AsP [P-3m1], at 6 GPa by vdW-DF-C09 → min. optical phonon freq. at Γ (imag. as negative) 58.92 cm⁻¹
ScCuSi [P6$_{3}$/mmc, #194], +1.6% biaxial strain parallel to (0001), zero out-of-plane strain by r2SCAN → min. optical phonon freq. at Γ (imag. as negative) -151.3 cm⁻¹
HfPtNi$_{2}$ [P4/mmm, #123] by r2SCAN → min. optical phonon freq. at Γ (imag. as negative) 111.2 cm⁻¹
Ca$_{2}$AgAuO$_{4}$ [C2/m, #12] by r2SCAN → min. optical phonon freq. at Γ (imag. as negative) 77.59 cm⁻¹, average high-frequency dielectric constant 7.107, long-wavelength refractive index n$_{∞}$ averaged over polarisation directions 2.666
Cd4S3Se [R3m] by PBEsol → min. optical phonon freq. at Γ (imag. as negative) 29.45 cm⁻¹, lattice thermal conductivity (κ$_{xx}$ + κ$_{yy}$ + κ$_{zz}$)/3 at 300 K 8.260 W/mK, lattice contribution to the thermal conductivity normal to the c axis at 300 K 8.812 W/mK, directionally averaged lattice thermal conductivity at 300 K without isotope scattering 8.525 W/mK
In$_{3}$GaP$_{3}$As [Amm2, #38], under biaxial strain of +2% in the (001) plane by HSE06 → min. optical phonon freq. at Γ (imag. as negative) 56.15 cm⁻¹
Cu2Zn3O5 [R3m] by r2SCAN → min. optical phonon freq. at Γ (imag. as negative) 46.24 cm⁻¹
AgRuAu2 [I-4m2] by HSE06 (remark: doubtful: the run may have ended in a false, metastable or unconverged electronic or spin state) → min. optical phonon freq. at Γ (imag. as negative) 80.83 cm⁻¹
MoPd [Pmma, #51] by MACE-MPA-0 (machine-learned potential) → min. optical phonon freq. at Γ (imag. as negative) 71.73 cm⁻¹
Au$_{2}$B [P6$_{3}$/mmc, #194] by PBEsol → min. optical phonon freq. at Γ (imag. as negative) 44.45 cm⁻¹
MgYCo4 [F-43m] by HSE12s (remark: doubtful) → min. optical phonon freq. at Γ (imag. as negative) -335.2 cm⁻¹
CaAlBiO [P6$_{3}$mc, #186] by SOGGA11 → min. optical phonon freq. at Γ (imag. as negative) 37.45 cm⁻¹
Nb2Si3C5 [P3m1] by MACE-MPA-0 (machine-learned potential) → min. optical phonon freq. at Γ (imag. as negative) 71.33 cm⁻¹
LaGa6Zn [P4/mmm] by HSE06 → min. optical phonon freq. at Γ (imag. as negative) 44.02 cm⁻¹
MgZn$_{2}$S$_{2}$Te [Imm2, #44], under uniaxial strain of -0.8% in the [100] direction by PBEsol → min. optical phonon freq. at Γ (imag. as negative) 51.61 cm⁻¹, lattice thermal conductivity (κ$_{xx}$ + κ$_{yy}$ + κ$_{zz}$)/3 at 300 K 8.145 W/mK, directionally averaged lattice thermal conductivity at 300 K without isotope scattering 8.455 W/mK
Mg2PbS3 [P-3m1], +1% biaxial strain in the (0001) plane by r2SCAN → min. optical phonon freq. at Γ (imag. as negative) 67.63 cm⁻¹, lattice thermal conductivity (κ$_{xx}$ + κ$_{yy}$ + κ$_{zz}$)/3 at 300 K 2.001 W/mK, lattice contribution to the thermal conductivity normal to the c axis at 300 K 2.080 W/mK, c-axis lattice thermal conductivity at 300 K 1.841 W/mK, directionally averaged lattice thermal conductivity at 300 K without isotope scattering 2.011 W/mK
Li$_{2}$Ga$_{2}$Se$_{3}$Te [C2, #5] by PBEsol → min. optical phonon freq. at Γ (imag. as negative) 59.37 cm⁻¹, average high-frequency dielectric constant 6.496, long-wavelength refractive index n$_{∞}$ averaged over polarisation directions 2.549
BeNbOsGa [F$\bar{4}$3m, #216] by r2SCAN → min. optical phonon freq. at Γ (imag. as negative) 166.0 cm⁻¹
ThSi2-type YSi$_{2}$ [I4$_{1}$/amd, #141], under biaxial strain of +3% in the (110) plane by r2SCAN → min. optical phonon freq. at Γ (imag. as negative) 91.83 cm⁻¹
MoN [P6$_{3}$/mmc, #194], +2.4% biaxial strain parallel to (10$\bar{1}$0), zero out-of-plane strain by r2SCAN → min. optical phonon freq. at Γ (imag. as negative) 94.52 cm⁻¹
Pt2AuZn3 [P4/mmm], at 3 GPa by r2SCAN → min. optical phonon freq. at Γ (imag. as negative) 46.95 cm⁻¹
BaHgAsH [P4/nmm, #129], under biaxial strain of -1% in the (001) plane by PET-MAD-S 1.6 (machine-learned potential) → min. optical phonon freq. at Γ (imag. as negative) 37.57 cm⁻¹
CdMg2STe2 [C222] by HSE06 → min. optical phonon freq. at Γ (imag. as negative) 28.03 cm⁻¹
ZnI2 [P-3m1] by LDA → min. optical phonon freq. at Γ (imag. as negative) 57.90 cm⁻¹
BaNbP$_{2}$O$_{8}$ [C2/m, #12] by r2SCAN → min. optical phonon freq. at Γ (imag. as negative) 61.26 cm⁻¹
AgCuGa$_{2}$O$_{4}$ [P$\bar{6}$m2, #187] by PBEsol → min. optical phonon freq. at Γ (imag. as negative) 44.86 cm⁻¹
NbPt2S2Se4 [P3m1] by r2SCAN+D3(BJ) → min. optical phonon freq. at Γ (imag. as negative) 20.67 cm⁻¹
V$_{5}$Mg [Cmmm, #65] by PET-MAD-S 1.6 (machine-learned potential) → min. optical phonon freq. at Γ (imag. as negative) 94.45 cm⁻¹
MoPt2Au2 [P-3m1] by EAM (force field) → min. optical phonon freq. at Γ (imag. as negative) 28.85 cm⁻¹
ZrTe [P-6m2] by PBEsol → min. optical phonon freq. at Γ (imag. as negative) 207.8 cm⁻¹
Mg$_{2}$ScPd$_{3}$ [P4/mmm, #123] by SG4 → min. optical phonon freq. at Γ (imag. as negative) 92.21 cm⁻¹
Rb$_{2}$SrMgBi$_{2}$ [P$\bar{4}$m2, #115] by LDA → min. optical phonon freq. at Γ (imag. as negative) 44.10 cm⁻¹